{"compound": "Cl-terminated Ge(111) (one Cl per top Ge atom) with 6.4 Cl per nm² additionally adsorbed", "system": "reaction 1/2 Cl2(g) → Cl(surface), in-plane supercell area: 1.25 nm2", "method": "RPBE//r2SCAN+rVV10", "remark": "r2SCAN+rVV10 missed its lab check on metals; a rebuilt layer, which a real surface needn't reach", "mean reaction energy (from zero up to this coverage) [eV]": -0.92, "mean reaction energy (from 4.8 per nm² up to this coverage) [eV]": -1.15}
{"compound": "S adsorbed on clean Si(100)-p(2×2) with tilted dimers, 13.5 atoms/nm²", "system": "reaction S(g) → S(surface), in-plane supercell area: 1.18 nm2", "method": "HSE06//r2SCAN+rVV10", "remark": "r2SCAN+rVV10 missed its lab check on metals; a rebuilt layer, which a real surface needn't reach", "mean reaction energy (from zero up to this coverage) [eV]": -4.41}
{"compound": "clean Au(100) surface after uptake of 8.9 F atoms/nm²", "system": "reaction 1/2 F2(g) → F(surface), in-plane supercell area: 1.34 nm2", "method": "rev-vdW-DF2//r2SCAN+rVV10", "remark": "r2SCAN+rVV10 missed its lab check; a rebuilt layer, which a real surface needn't reach", "mean reaction energy (from zero up to this coverage) [eV]": -1.76, "mean reaction energy (from 5.9 per nm² up to this coverage) [eV]": -1.56}